Simulation summary

Calculations on one excess Ni atom in hydrogenated a-SiCN at 39 at.% H (averaged over cells with only the lowest-energy site of each counted) with r2SCAN (remark: not checked against measurements; the glass is a bond-switching model; charge or spin leaves the guest in some cells; inside a band) yield a transition level above valence band (+3/+2) of -1.10 eV. With RPBE//r2SCAN+rVV10, we obtain for the etch step (*N)3SiF + HF(g) + NH3(g) → (*N)2SiF2 + *NH + NH3(g) (HF breaking the Si-N back bond, with NH3 as the proton's relay) on amorphous Si3N4 with NH2 and NH surface densities of 4.3 and 4.3 nm⁻² (cleavage of the 1.73 Å bond of the Si initially coordinated by F at 1.60 Å and N at 1.73, 1.76 and 1.78 Å, cell area 1.16 nm²) (remark: not checked against measurements; one patch of a glass that a learned potential made; one site of one small amorphous model; the surface is metastable, as it has a lower form) a co-adsorption energy of both molecules before reaction (negative if bound) of -0.70 eV and a reaction energy (from the separated reactants to the separated products, at the best site found) of -1.58 eV. Calculations on gaseous Nb(NtBu)Br (name: bromo(tert-butylimido)niobium) with ωB97X-D3(BJ) yield a zero-point energy of 3.476 eV. Calculations on tetragonal (P42/nmc) HfO2 doped with 6.25 at.% C (cation basis) (0 GPa, Hf30C2O64 quasirandom supercell, single configuration) with r2SCAN+rVV10 (remark: not checked against measurements; the tetragonal cell is distorted, and is tetragonal only on average; the cell is held, and may deform if free) yield a mean optical permittivity of 4.61.